Calculated properties

YInO3 (R3c, rhombohedral) by WC (remark: doubtful: it includes the strain energy of another functional's geometry) => energy relative to the composition-weighted average of In2O3 and Y2O3 in their R-3c forms 12.68 meV atom⁻¹